With r2SCAN with half a core hole, we obtain for an O atom (of a hydroxyl; neighbours Ga at 1.92 Å (which has 4 O), In at 2.21 Å (6 O), Zn at 2.29 Å (5 O); H at 0.982 Å; 0.98 Å from the defect) at interstitial H (charge +1; as a hydroxyl; nearest metals Zn at 2.2 Å, Ga at 2.3 Å, In at 2.4 Å, In at 2.6 Å and Zn at 2.7 Å) in amorphous InGaZnO<sub>4</sub> (1 eV smearing, energy calibration from the experimental ZnO peak position) (remark: not checked against measurements; a learned potential made the glass) an absolute height of the 1st of 2 peaks in the oxygen K-edge absorption spectrum of 1.10 Mb and an O K-edge XANES peak height (absolute cross section, 2nd of 2 peaks) of 1.35 Mb.